Relaxed structures from a DFT study of these cases:
- Nb in place of one Al atom in the top plane of the Al-terminated θ-CuAl2(001) surface
- Nb in place of one Al atom 2.3 Å below the Al-terminated θ-CuAl2(001) surface
- Nb in place of one Al atom 4.7 Å below the Al-terminated θ-CuAl2(001) surface

They can include metastable forms, forms that only their symmetry keeps from distorting, and reference structures, such as a clean host or a free molecule. Many lattices were held, and may come from another functional. Learned potentials proposed many of the starting structures, and made any amorphous part.

A slab (47 Al, 20 Cu and 1 Nb atoms), relaxed in rev-vdW-DF2 with the first 24 atoms held:
68
Lattice="8.5418 0 0 0 8.5418 0 0 0 25.7" pbc="T T F"
Al 2.135 0.783 5.5
Al 5.054 2.135 5.5
Al 7.758 2.135 5.5
Al 2.135 3.488 5.5
Al 6.406 5.054 5.5
Al 0.783 6.406 5.5
Al 3.488 6.406 5.5
Al 6.406 7.758 5.5
Cu 0 0 6.717
Cu 4.271 0 6.717
Cu 0 4.271 6.717
Cu 4.271 4.271 6.717
Al 6.406 0.783 7.934
Al 0.783 2.135 7.934
Al 3.488 2.135 7.934
Al 6.406 3.488 7.934
Al 2.135 5.054 7.934
Al 5.054 6.406 7.934
Al 7.758 6.406 7.934
Al 2.135 7.758 7.934
Cu 0 0 9.15
Cu 4.271 0 9.15
Cu 0 4.271 9.15
Cu 4.271 4.271 9.15
Al 2.143 0.772 10.368
Al 5.043 2.136 10.351
Al 7.768 2.136 10.355
Al 2.143 3.5 10.368
Al 6.406 5.034 10.365
Al 0.788 6.406 10.352
Al 3.503 6.407 10.381
Al 6.406 7.78 10.365
Cu 4.279 0.014 11.571
Cu 0.012 4.276 11.555
Cu 4.279 4.258 11.571
Cu 0.012 8.536 11.555
Al 0.782 2.136 12.748
Al 7.75 6.406 12.743
Al 6.422 0.791 12.773
Al 3.503 2.136 12.772
Al 6.423 3.479 12.772
Al 2.164 5.061 12.77
Al 5.031 6.407 12.779
Al 2.165 7.752 12.769
Cu 4.273 0.02 14.012
Cu 0.031 4.285 13.974
Cu 4.273 4.251 14.012
Cu 0.031 8.528 13.972
Al 2.127 0.784 15.141
Al 7.768 2.135 15.146
Al 2.125 3.49 15.144
Al 6.435 5.031 15.076
Al 6.433 7.783 15.079
Al 5.077 2.135 15.225
Al 0.901 6.405 15.157
Al 3.749 6.407 15.365
Cu 4.358 0.031 16.548
Cu 4.357 4.24 16.549
Cu 8.527 4.396 16.49
Cu 8.534 8.421 16.48
Nb 6.03 6.402 17.29
Al 3.24 2.136 17.392
Al 0.578 2.135 17.525
Al 2.262 5.029 17.458
Al 2.261 7.792 17.458
Al 6.499 0.735 17.639
Al 6.493 3.505 17.621
Al 0.014 6.413 18.085

A slab (47 Al, 20 Cu and 1 Nb atoms), relaxed in rev-vdW-DF2 with the first 24 atoms held:
68
Lattice="8.5418 0 0 0 8.5418 0 0 0 25.7" pbc="T T F"
Al 2.135 0.783 5.5
Al 5.054 2.135 5.5
Al 7.758 2.135 5.5
Al 2.135 3.488 5.5
Al 6.406 5.054 5.5
Al 0.783 6.406 5.5
Al 3.488 6.406 5.5
Al 6.406 7.758 5.5
Cu 0 0 6.717
Cu 4.271 0 6.717
Cu 0 4.271 6.717
Cu 4.271 4.271 6.717
Al 6.406 0.783 7.934
Al 0.783 2.135 7.934
Al 3.488 2.135 7.934
Al 6.406 3.488 7.934
Al 2.135 5.054 7.934
Al 5.054 6.406 7.934
Al 7.758 6.406 7.934
Al 2.135 7.758 7.934
Cu 0 0 9.15
Cu 4.271 0 9.15
Cu 0 4.271 9.15
Cu 4.271 4.271 9.15
Al 5.076 2.136 10.329
Al 2.148 0.779 10.358
Al 7.788 2.136 10.364
Al 2.148 3.492 10.357
Al 6.421 5.04 10.35
Al 0.782 6.407 10.358
Al 3.514 6.406 10.384
Al 6.421 7.774 10.351
Cu 4.313 0.011 11.548
Cu 4.313 4.26 11.548
Cu 0.026 4.285 11.578
Cu 0.027 8.529 11.578
Al 3.537 2.136 12.745
Al 6.456 0.776 12.791
Al 0.802 2.136 12.771
Al 6.456 3.494 12.79
Al 2.198 5.068 12.754
Al 5.085 6.407 12.756
Al 7.778 6.407 12.814
Al 2.198 7.746 12.755
Cu 4.341 0.019 13.984
Cu 0.04 4.3 14.014
Cu 4.341 4.253 13.983
Cu 0.04 8.514 14.014
Al 2.239 0.784 15.03
Al 5.258 2.137 15.018
Al 2.239 3.489 15.03
Al 1.022 6.407 15.122
Al 7.968 2.136 15.227
Al 3.768 6.407 15.172
Al 6.436 5.024 15.252
Al 6.436 7.792 15.252
Cu 0.273 0.017 16.5
Cu 0.271 4.256 16.499
Cu 4.439 0.382 16.595
Cu 4.438 3.893 16.594
Al 2.698 2.138 17.387
Al 2.472 5.103 17.424
Nb 5.321 6.408 17.42
Al 2.473 7.714 17.424
Al 8.059 6.407 17.555
Al 6.635 0.25 17.909
Al 0.044 2.137 17.938
Al 6.633 4.023 17.909

A slab (47 Al, 20 Cu and 1 Nb atoms), relaxed in rev-vdW-DF2 with the first 24 atoms held:
68
Lattice="8.5418 0 0 0 8.5418 0 0 0 25.7" pbc="T T F"
Al 2.135 0.783 5.5
Al 5.054 2.135 5.5
Al 7.758 2.135 5.5
Al 2.135 3.488 5.5
Al 6.406 5.054 5.5
Al 0.783 6.406 5.5
Al 3.488 6.406 5.5
Al 6.406 7.758 5.5
Cu 0 0 6.717
Cu 4.271 0 6.717
Cu 0 4.271 6.717
Cu 4.271 4.271 6.717
Al 6.406 0.783 7.934
Al 0.783 2.135 7.934
Al 3.488 2.135 7.934
Al 6.406 3.488 7.934
Al 2.135 5.054 7.934
Al 5.054 6.406 7.934
Al 7.758 6.406 7.934
Al 2.135 7.758 7.934
Cu 0 0 9.15
Cu 4.271 0 9.15
Cu 0 4.271 9.15
Cu 4.271 4.271 9.15
Al 7.768 2.135 10.349
Al 0.782 6.406 10.35
Al 2.149 0.776 10.381
Al 5.045 2.136 10.36
Al 2.149 3.496 10.383
Al 6.423 5.049 10.369
Al 3.508 6.407 10.385
Al 6.423 7.763 10.369
Cu 0.033 0.008 11.553
Cu 0.032 4.263 11.554
Cu 4.284 4.281 11.565
Cu 4.284 8.533 11.565
Al 6.485 0.789 12.722
Al 0.832 2.135 12.727
Al 6.485 3.482 12.723
Al 5.189 6.406 12.729
Al 3.563 2.137 12.775
Al 2.166 5.067 12.817
Al 7.906 6.405 12.811
Al 2.167 7.744 12.816
Cu 0.096 0.102 13.987
Cu 0.094 4.165 13.989
Cu 4.43 4.277 13.961
Cu 4.428 8.536 13.958
Al 5.273 2.135 15.099
Al 3.616 6.406 15.135
Al 6.631 7.766 15.145
Al 2.278 0.74 15.181
Al 2.279 3.532 15.184
Al 6.632 5.046 15.15
Nb 0.882 6.403 15.21
Al 7.968 2.133 15.31
Cu 4.51 0 16.399
Cu 4.514 4.273 16.405
Cu 0.203 0.036 16.631
Cu 0.199 4.233 16.637
Al 2.397 5.102 17.445
Al 7.655 6.409 17.426
Al 2.397 7.713 17.446
Al 6.574 0.808 17.504
Al 1.176 2.134 17.532
Al 3.825 2.136 17.473
Al 6.572 3.438 17.501
Al 4.994 6.411 17.573

A slab (47 Al, 20 Cu and 1 Nb atoms), relaxed in rev-vdW-DF2 with the first 24 atoms held:
68
Lattice="8.5418 0 0 0 8.5418 0 0 0 25.7" pbc="T T F"
Al 2.135 0.783 5.5
Al 5.054 2.135 5.5
Al 7.758 2.135 5.5
Al 2.135 3.488 5.5
Al 6.406 5.054 5.5
Al 0.783 6.406 5.5
Al 3.488 6.406 5.5
Al 6.406 7.758 5.5
Cu 0 0 6.717
Cu 4.271 0 6.717
Cu 0 4.271 6.717
Cu 4.271 4.271 6.717
Al 6.406 0.783 7.934
Al 0.783 2.135 7.934
Al 3.488 2.135 7.934
Al 6.406 3.488 7.934
Al 2.135 5.054 7.934
Al 5.054 6.406 7.934
Al 7.758 6.406 7.934
Al 2.135 7.758 7.934
Cu 0 0 9.15
Cu 4.271 0 9.15
Cu 0 4.271 9.15
Cu 4.271 4.271 9.15
Al 2.087 0.786 10.343
Al 7.73 2.135 10.329
Al 2.087 3.484 10.343
Al 3.374 6.406 10.329
Al 4.988 2.135 10.384
Al 6.392 5.068 10.379
Al 0.655 6.406 10.437
Al 6.393 7.744 10.379
Cu 4.146 0.001 11.556
Cu 8.484 0.083 11.562
Cu 8.485 4.187 11.562
Cu 4.146 4.269 11.556
Al 3.408 2.135 12.745
Nb 7.503 6.406 12.745
Al 6.321 0.739 12.772
Al 0.718 2.135 12.795
Al 6.321 3.531 12.772
Al 1.967 5.05 12.773
Al 4.837 6.405 12.76
Al 1.967 7.762 12.773
Cu 4.135 0.01 13.98
Cu 8.461 0.063 14.048
Cu 8.461 4.207 14.048
Cu 4.135 4.259 13.98
Al 4.977 2.134 15.141
Al 2.048 0.796 15.209
Al 2.047 3.474 15.209
Al 6.347 5.082 15.152
Al 0.608 6.406 15.159
Al 3.329 6.405 15.155
Al 6.347 7.727 15.15
Al 7.682 2.135 15.255
Cu 4.195 4.298 16.436
Cu 4.194 8.512 16.435
Cu 8.451 0.028 16.566
Cu 8.451 4.242 16.567
Al 2.052 5.101 17.448
Al 5.001 6.405 17.446
Al 2.05 7.708 17.446
Al 6.283 0.801 17.466
Al 0.871 2.135 17.507
Al 3.504 2.134 17.477
Al 6.284 3.462 17.464
Al 7.627 6.406 17.514
